{"compound": "bond scission in a free CoCl(CO)₂ molecule to form CoCl(CO) and CO", "method": "CCSD(T)//ωB97X-D3(BJ)", "remark": "not checked against measurements", "D_0 [eV]": 0.96}
{"compound": "isolated neutral Pd–Xe atom pair", "system": "lowest-energy electronic solution found, head-on encounter, energy as E_CM", "method": "scalar-relativistic r2SCAN", "remark": "not checked against measurements", "classical turning point at 1000 eV [Å]": 0.724, "classical turning point at 3000 eV [Å]": 0.523}
{"compound": "ionizing collision of an electron with a free SbBr₂ molecule producing SbBr + Br⁺ + 2e", "method": "B2GP-PLYP-D3(BJ)//ωB97X-D3(BJ)", "remark": "not checked against measurements", "thermochemical onset at 0 K [eV]": 14.32}
{"compound": "a-InGaZnO₄ model prepared by cooling at 3 K/ps", "system": "O atom (bonded to 1 In, 1 Ga and 2 Zn; 3.75 Å from the defect) at an O vacancy (charge +2; the missing O was bonded to 3 Ga; nearest metals Ga at 1.7 Å, Ga at 2.1 Å, Ga at 2.7 Å, Ga at 2.7 Å and In at 3.3 Å)", "method": "LAK on r2SCAN geometries", "remark": "such values missed their lab check; a learned potential made the glass; includes a lasting rearrangement of the glass", "¹⁷O quadrupole coupling C_Q (eQV_zz/h) [MHz]": -3.16}
{"compound": "GeSi₃", "space_group": "P4̄m2", "system": "Cᵢ, alloy with ordered site occupancies", "method": "DD-RSH-CAM", "remark": "a lower state may be missing; this method missed its lab check on levels", "zero-phonon transition energy for electron capture by the q = +1 defect [eV]": 0.71, "E_rel (e⁻ capture at q = +1) [eV]": 0.10, "average vibrational quantum for electron capture by a centre of charge +1 [meV]": 55, "Huang–Rhys factor S (lower bound, electron capture, q = +1)": 1.8, "classical barrier for nonradiative electron capture in the +1 charge state [eV]": 0.96, "PL peak position for radiative electron capture by the +1 charge state [eV]": 0.61}
{"compound": "gaseous WF5(NH2)", "method": "PBE0-D3(BJ)", "magnitude of the dipole moment [D]": 3.84, "HOMO energy, E_HOMO [eV]": -9.41, "calculated energy difference between the LUMO and the HOMO [eV]": 5.44, "zero-point energy (ZPE) [kJ mol⁻¹]": 100.4, "S°_298 [J/(mol K)]": 387, "harmonic frequency of the strongest IR band [1/cm]": 693}
{"compound": "interstitial molecular O₂ in amorphous indium zinc oxide (In:Zn = 1:3)", "system": "site bordering a void, geometry at charge 0: spin-triplet O₂, one O without metal bonds, the other with d(O–Zn) = 2.27 Å", "method": "DD-PBE0", "remark": "a learned potential made the glass; not checked against measurements, and a related check on crystals missed; one site in one model; includes a lasting rearrangement of the glass", "correlation energy U [eV]": 0.75}
{"compound": "methylated amorphous SiO₂ as a model for SiOCH, with 2.8 Si–CH₃ nm⁻² and 1.4 OH nm⁻²", "system": "reaction O-H* + Si(OH)(OtBu)3 → O-Si(OH)(OtBu)2* + tBuOH (Si(OH)(OtBu)3 = tris(tert-butoxy)(hydroxy)silane), A = 1.45 nm², P = 10 Pa", "method": "transition-state theory on optB88-vdW//r2SCAN+rVV10", "remark": "not checked against measurements; one patch of a glass that a learned potential made; the slab may have a lower form", "log10(k_des/s⁻¹) of the gaseous product at 250 °C": 11.9}
{"compound": "niobium disilicide (NbSi₂)", "space_group": "P6₂22", "system": "0.2 at.% Si-rich", "method": "RPBE + dilute-defect thermodynamics", "remark": "the same calculation in r2SCAN missed its lab check on diffusion in compounds; a lower path may exist", "in-plane (⟂ c) effective diffusion activation energy at 300 °C, Nb vacancy mechanism, including formation and migration terms [eV]": 4.70, "Q_eff ⊥ c (300 °C, Nb antisite-vacancy pair, formation + migration) [eV]": 10.26, "Q_eff ⊥ c (300 °C, Si antisite-vacancy pair, formation + migration) [eV]": 4.14, "effective activation energy for divacancy-mediated diffusion in the basal plane at 300 °C (formation + migration) [eV]": 5.57, "effective activation energy for Nb interstitial-mediated diffusion in the basal plane at 300 °C (formation + migration) [eV]": 8.70}
{"compound": "α-gallium oxide", "system": "Nᵢ", "method": "DFT-r2SCAN", "remark": "the spin is unsure; a lower state may be missing", "N local moment for q = 0 (PAW sphere) [μB]": 0.34}
{"compound": "the gas-phase abstraction Ru(PhEt)(chd) + H → Ru(cyclo[CH2CHCHCHCHCH])(PhEt) + H2", "system": "PhEt: ethylbenzene, chd: 1,3-cyclohexadiene", "method": "ωB97X-D3(BJ)", "Hirshfeld charge of Ru in the first product [e]": 0.29, "newly formed H–H bond length in the second product [Å]": 0.76, "bond order (Mayer) of the H-H bond created in the second product": 1.00}
{"compound": "amorphous In-Ga oxide (In:Ga = 3:1)", "system": "O atom (bonded to 3 In and 1 Ga at 1.86 to 2.30 Å), defect-free, quenched sample 2", "method": "HSE06 on r2SCAN geometries", "remark": "such values missed their lab check; a learned potential made the glass", "¹⁷O quadrupole coupling C_Q (eQV_zz/h) [MHz]": -2.02}
{"compound": "gas-phase dissociative ionization e⁻ + AlMe3(PH3) → AlMe2(PH3)⁺ + CH3 + 2 e⁻", "method": "ωB97M-V//ωB97X-D3(BJ)", "remark": "not checked against measurements", "thermochemical onset at 0 K [eV]": 8.77}
{"compound": "dissociation step *CHNCH → *HCN + *CH on the (110) facet of CoAl terminated by both Al and Co", "method": "harmonic transition-state theory on optB88-vdW//rev-vdW-DF2", "remark": "the same calculation in rev-vdW-DF2 missed its lab check on barriers", "log10 k_f(200 °C) in s⁻¹": 8.1, "log10 k_f(300 °C) in s⁻¹": 9.1, "log10 k_f(400 °C) in s⁻¹": 9.8, "log10 of the backward rate constant in site⁻¹ s⁻¹ at 300 °C and unit coverages": -2.9}
{"compound": "gas-phase reaction Nb((CH3)3CN)(N(CH3)2)3 → Nb(N(CH3)2)3 + (CH3)3CN", "method": "RPBE//PBE0-D3(BJ)", "remark": "not checked against measurements; a species has a lower, rearranged form", "ΔH_rxn at 298 K [kJ mol⁻¹]": 494.1}
{"compound": "CuCl₂(s)", "space_group": "C2/m", "system": "etch reaction CuCl2(s) + THF(g) → CuCl2(THF)(g)", "method": "r2SCAN+rVV10", "energy change of the overall reaction per etched atom [eV]": 1.00}
{"compound": "adsorbed layer of CN on Si-terminated NiSi₂(111)", "system": "1.15 nm² of surface per periodic cell", "method": "r2SCAN+rVV10//rev-vdW-DF2", "remark": "not checked against measurements; the surface itself rearranges; at best metastable in rev-vdW-DF2; lies above a mixture of thinner and denser layers in rev-vdW-DF2", "coverage-dependent average formation energy per adsorbate, θ = 9.5 nm⁻², relative to CH₄, NH₃ and H₂ in the gas phase [eV]": 3.25}
{"compound": "ruthenium (Ru)", "space_group": "P6₃/mmc", "system": "compression ∥ [101̄0], all other σ_ij = 0", "method": "DFT-r2SCAN", "elastic strain energy per atom under a compressive strain of 0.8% [meV per atom]": 1.5, "elastic strain energy per atom under a compressive strain of 2% [meV per atom]": 9.2, "elastic strain energy per atom under a compressive strain of 4% [meV per atom]": 38.2, "elastic strain energy per atom under a compressive strain of 6% [meV per atom]": 89.5, "elastic strain energy per atom under a compressive strain of 8% [meV per atom]": 164.8, "elastic strain energy per atom under a compressive strain of 10% [meV per atom]": 263.7}
{"compound": "amorphous In-Ga oxide (In:Ga = 1:5)", "system": "Ga atom (bonded to 5 O; 3.05 Å from the defect) at interstitial H (charge -1; as a hydroxyl; nearest metals Ga at 2.5 Å, In at 2.6 Å, Ga at 2.7 Å, Ga at 3.0 Å and Ga at 3.1 Å)", "method": "DFT-r2SCAN", "remark": "not checked against measurements; a learned potential made the glass; metals trap two of the electrons, and in HSE06 such forms are almost never as stable as charge +1; without the cell's charged background, about 0.2 eV higher per unit of positive charge; with the core hole its sign may differ", "initial-state gallium 1s core-electron binding energy minus its mean value in the film without defects [eV]": 0.13, "initial-state Ga 1s core-level binding energy shift relative to the same atom in the defect-free structure [eV]": 0.11}
{"compound": "isolated copper adatom on the (111) surface of iridium subjected to 3% tensile biaxial strain", "method": "transition-state theory on PBEsol with r2SCAN+rVV10's prefactor", "remark": "not checked against measurements", "single-path hopping rate in the most favourable direction at 25 °C [s⁻¹]": 3.5e+09, "single-path hopping rate in the most favourable direction at 100 °C [s⁻¹]": 1.3e+10, "single-path hopping rate in the most favourable direction at 250 °C [s⁻¹]": 5.8e+10}
{"compound": "amorphous sp²-BN", "system": "one Ne atom, deepest energy well in a single cell, centered 3.02 Å from the closest atom of the undisturbed matrix, with a closest contact of 3.03 Å between Ne and B", "method": "rev-vdW-DF2 on r2SCAN+rVV10 geometries", "remark": "not checked against measurements; the glass is a bond-switching model", "dissolution energy (referenced to the free gas, negative if favorable) [eV]": -0.13}
{"compound": "loss of the CH₃CH(CH₃)O ligand from Al(CH₃CH(CH₃)O)I2* to form AlI₂* and CH₃CH(CH₃)O* on the Al-terminated (110) surface of Al₃Ti", "method": "rev-vdW-DF2", "remark": "this method puts whole depositions too far uphill", "reaction energy relative to isolated adsorbed species, without coadsorbate interactions [eV]": 0.41}
{"compound": "tetragonal P42/nmc ZrO₂ co-doped with Gd on 12.5% of cation sites and F on 6.25% of anion sites", "system": "stress-free, Zr₂₈Gd₄O₆₀F₄ SQS supercell, one configuration", "method": "r2SCAN+rVV10", "remark": "not checked against measurements", "ε_∞ (mean)": 4.85}
{"compound": "gas-phase dissociative ionization e⁻ + BMe(NEtMe) → B(NEtMe) + CH3⁺ + 2 e⁻", "method": "B2GP-PLYP-D3(BJ)//ωB97X-D3(BJ)", "remark": "not checked against measurements", "thermochemical onset at 0 K [eV]": 12.70}
{"compound": "Ta2C", "space_group": "P-3m1", "system": "H trapped at a vacancy of Ta, H next to 3 Ta", "method": "DFT-r2SCAN", "remark": "rough, from a coarse k-mesh", "relaxation volume ΔV_rel [Å3]": -1.6}
{"compound": "monoclinic hafnium oxide", "space_group": "P2₁/c", "system": "Hfᵢ, charge -1, spin 1/2, about C1 symmetry, nucleus: Hf with 7 O at 2.04 to 2.25 Å, 5.16 Å from the atom with the most spin", "method": "PBEsol on HSE06 geometries", "remark": "hardly checked against measurements for such a metal; the orbital term is left out, and may be large; the isotropic part lacks core polarization", "A_iso(¹⁷⁷Hf) [MHz]": 23.8, "axial hyperfine constant b of hafnium-177 with A∥ = a + 2b [MHz]": 0.46}
{"compound": "the aqueous conversion of [Zr(HPO4)(OH)2(H2O)3] (pentagonal bipyramidal, singlet, ligand bound by 2 phosphoryl O, protonated at phosphoryl O) to [Zr(HPO4)(OH)2(H2O)4] (dodecahedral, singlet, ligand bound by 2 phosphoryl O, protonated at phosphoryl O)", "system": "balanced by liquid water; ligand, in any protonation state: phosphate", "method": "ωB97M-V/SMD//B3LYP-D4 with 12 explicit outer waters and a learned potential's vibrations", "remark": "not checked against measurements; unsure by about 10 kJ/mol", "standard Gibbs free energy change at 25 °C [kJ mol⁻¹]": 32.0}
{"compound": "interstitial H near the interface of Si₃N₄ with GaN of either polarity", "system": "0.2 Å into the amorphous Si3N4 from interface 2, the N face, (000-1), of GaN against Si3N4, bonded to 1 N at charge +1, bonded to 1 N at charge -1", "method": "DFT-HSE06", "remark": "one site in one model; the H stays a proton, with its electrons on the stack's own atoms; its depth differs with its charge", "M_tot (spin) for charge state -1 [μB]": 0.00, "distance from the H atom to its nearest bonded neighbor, N, in the -1 charge state [Å]": 1.028, "IAO charge on the hydrogen atom (q = -1) [e]": 0.33}
{"compound": "CaSn3", "space_group": "Pm-3m", "system": "r2SCAN structure", "method": "LAK + Boltzmann transport with a constant mean free path", "remark": "not checked against measurements; the lattice has imaginary phonons at 295 K in one or more functionals", "three-axis-averaged transverse orbital Δρ/ρ(0) at Bℓ = 100 T nm (ℓ the mean free path) [%]": 6.7, "three-axis-averaged transverse orbital Δρ/ρ(0) at Bℓ = 1000 T nm (ℓ the mean free path) [%]": 120, "longitudinal orbital magnetoresistance Δρ/ρ at Bℓ = 100 T nm, averaged over three axes [%]": 2.4, "longitudinal orbital magnetoresistance Δρ/ρ at Bℓ = 1000 T nm, averaged over three axes [%]": 27}
{"compound": "amorphous In-Ga-Zn oxide (In:Ga:Zn = 1:3:2)", "system": "O atom (bonded to 2 Ga and 1 Zn; 3.02 Å from the defect) at an O vacancy holding two H (charge +2; as one H on metal and a hydroxyl; the missing O was bonded to 2 Ga and 1 Zn; nearest metals Ga at 1.9 Å, Ga at 2.0 Å, Zn at 2.9 Å, Ga at 3.3 Å and Ga at 3.3 Å)", "method": "DFT-r2SCAN", "remark": "such values missed their lab check; a learned potential made the glass", "¹⁷O quadrupole coupling C_Q (eQV_zz/h) [MHz]": 5.34, "electric field gradient asymmetry parameter": 0.68}
{"compound": "gas-phase reaction Zr(NMe2)3(iPr-amd) → Zr(NMe2)3 + iPr-amd", "system": "iPr-amd: N,N'-diisopropylacetamidinato", "method": "a collision-limit estimate on ωB97M(2)//PBE0-D3(BJ)", "remark": "not checked against measurements", "log10 of the upper-bound first-order rate constant (s⁻¹) in the high-pressure limit at 200 °C": -29.8, "log10 of the upper-bound first-order rate constant (s⁻¹) in the high-pressure limit at 300 °C": -20.9, "log10 of the upper-bound first-order rate constant (s⁻¹) in the high-pressure limit at 400 °C": -14.6}
{"compound": "zircon-type hafnium silicate", "system": "V_Hf, lowest formation energy configuration for each q", "method": "DFT-r2SCAN", "remark": "a doubtful state; not checked against measurements", "ε(−2/−4) − E_v [eV]": 1.21, "pressure dependence of the (-2/-4) level above E_V, d(E_T − E_V)/dP [meV/GPa]": 20, "pressure dependence of the (-2/-4) level depth below E_C, d(E_C − E_T)/dP [meV/GPa]": 5}